Simulation summary

OFR2 gives substitutional In on the Si site (InSi) (next to 4 Si and 4 Zr) in ZrSi2 (zirconium disilicide) (C2/c, monoclinic) (1/20 substitution) (remark: doubtful: it includes the strain energy of another functional's geometry) a substitutional energy of 0.60 eV.

r2SCAN gives Bi substituting for As in LiFeAs2O7 (C2) (1 in 6) a substitutional energy of 2.59 eV.

PBEsol predicts that substitutional C on the N site (CN) (site 5 of 5) in Ga2In3N8Sc3 (C2/m, monoclinic) (1/24 substitution) has a substitutional energy of 3.52 eV.

r2SCAN+SOC predicts that substitutional Sb on the Ge site (SbGe) in GeLa3Se2 (C2/m, monoclinic) (1/5 substitution) (remark: doubtful: it includes the strain energy of another functional's geometry) has a substitutional energy of -0.64 eV.

HSE06 gives substitutional In on the Ga site (InGa) in Ga2RhSr6 (P31m, trigonal) (1/6 substitution) a substitutional energy of -0.30 eV.

PBEsol predicts that substitutional Se on the Te site (SeTe) in ordered SnS0.5Te0.5 (Pmc2_1, orthorhombic) (1/8 substitution) has a substitutional energy of -0.45 eV.

PBEsol gives substitutional Ru on the Co site (RuCo) (next to 4 Mn and 8 Ni) in Co2FeMnNi4 (P4/mmm, tetragonal) (1/8 substitution) a substitutional energy of 0.31 eV.

PET-OMat-S (machine-learned potential) gives substitutional Rb on the Ba site (RbBa) in AsBaLi (P-6m2, hexagonal) (1/8 substitution) a substitutional energy of 1.78 eV.